Calculated properties

## normal-density amorphous SiO2 generated by bond switching, one Ne atom, bottleneck geometry for a single cell: centre to nearest atom of the empty glass 2.15 Å, ring composition 8 Si and 8 O, shortest guest–glass separation Ne···O 2.43 Å
transition-state theory on r²SCAN+rVV10 results
remark: this method missed its lab check on average over such films; the glass is a bond-switching model; uncertain by an order of magnitude or more; this model of silica is too open, and so too permeable
log10(P in mol/m/s/Pa) for the given cell, dilute-gas regime, 25 °C: -20.4
log10(P in mol/m/s/Pa) for the given cell, dilute-gas regime, 200 °C: -17.9
log10(P in mol/m/s/Pa) for the given cell, dilute-gas regime, 400 °C: -16.6
log10(P in mol/m/s/Pa) for the given cell, dilute-gas regime, 900 °C: -15.3